Computed values

formula, symmetry, functional, Zr spin magnetic moment ms [Bohr magnetons]
ZrCl3, P63/mcm, revPBE+D3, 0.00